DFT results

According to r²SCAN, ordered Sn2.5Ge0.5C2 (11-20) in R3m (7.5 Å slab) has a mean distance to the nearest neighbour of 2.186 Å, a distance between the film's outermost nuclei of 7.335 Å and a shortest distance between two atoms of 2.072 Å.
According to r2SCAN+D3(BJ)-ATM, vanadium replacing Ti (site 1 of 2) in ordered Hf0.25Ti0.75O2 in Immm (1 of 9 replaced) has a theoretical widest gap near the Fermi level of 0.917 eV and a theoretical gap between filled and empty levels of 0.434 eV.
According to rev-vdW-DF2, a neutral Te antisite on the Hf site in MoHfSe3Te in P3m1 (relative to the pure elements, supercell of 24 atoms) has a formation energy of 3.45 eV.
At the GGA-PBEsol level, CoMnSi (0 0 1) in Pnma (13.6 Å slab) shows a work function of 4.32 eV.
According to SevenNet-0 (machine-learned potential), hexagonal MnNiGe in P63/mmc has a volume of 12.6 Å³ per atom.
At the DFT-LDA level, IrCoSi2 in Pmn21 shows a volume of 12.5 Å³ per atom.
At the PBE+D3(BJ) level, Mo3NbTe8 in Pm shows a formation energy of -0.30 eV per atom.
At the GGA-PBE level, low cristobalite (SiO2) shows a theoretical band gap of 5.48 eV. In experiments on SiO2 (amorphous, fused silica), the band gap is 9.0 eV (298 K).